Simulation summary

compound & symmetry & case & method & calculated electronic band gap [eV] \\
\hline
trigonal Zr₆Ge₂N & P3̄1m & +1% biaxial strain in the (11-20) plane & r2SCAN & 0.00 \\